| formula | system | theory | remark | decadic logarithm of the uptake rate ratio r(Cu(111))/r(SiO$_{2}$) at 150 °C | decadic logarithm of the uptake rate ratio r(Cu(111))/r(SiO$_{2}$) at 250 °C | decadic logarithm of the uptake rate ratio r(Cu(111))/r(SiO$_{2}$) at 350 °C |
|---|---|---|---|---|---|---|
| clean Cu(111) vs. amorphous SiO$_{2}$ with 4.1 OH/nm² | initial uptake of (cyclopentadienyl)tris(dimethylamido)hafnium after the inhibitor trimethoxy(phenyl)silane (100 Pa; a full layer wherever it stays), precursor at 10 Pa | transition-state theory on rev-vdW-DF2//r2SCAN+rVV10 (no better than guessing on published processes) | this method missed its lab check on sticking probabilities; first steps on ideal surfaces, not a film's selectivity; one patch of a glass that a learned potential made; the slab has a lower form; this approach missed its lab check on selectivity; uptake on Cu(111) may be too high | -1.6 | -2.5 | -3.1 |